B2Sc3N5 (space group R3m); PBEsol; lowest optical phonon at the zone centre (negative if imaginary): -135.7 cm⁻¹; mean electronic relative permittivity: 7.599; long-wavelength refractive index (mean over directions): 2.757; birefringence (extraordinary less ordinary index): -0.105
V3Al (space group No. 223), uniaxial strain ∥ [110]: +1.5%; PBEsol; lowest optical phonon at the zone centre (negative if imaginary): 118.4 cm⁻¹